Computed values

Mg2ZnV2O8 (#82), temperature: 200 by Boltzmann equation in the hybrid HSE06 -> orientationally averaged κph at T = 200 K from the BTE with HSE06 force constants 1.37 W m⁻¹ K⁻¹, min. principal κL (200 K, BTE, HSE06) 0.93 W m⁻¹ K⁻¹, lattice thermal conductivity anisotropy ratio κ_max/κ_min at 200 K (BTE, HSE06) 1.71, mean frequency-normalised phonon linewidth at 200 K from HSE06 Boltzmann transport 3.45 %, relative coherence contribution to the lattice thermal conductivity at 200 K (BTE, HSE06) 48.95 %